Calculations on MnPd8 (I4/mmm) with DFT-PBEsol yield a C13 of 169.7 GPa, a C33 of 236.5 GPa, a C44 of 95.69 GPa, a maximum spin magnetic moment on a single atom of 3.883 Bohr magnetons, a Hill-averaged Poisson ratio of 0.351 and a polycrystalline P-wave velocity of 4.894 km s⁻¹.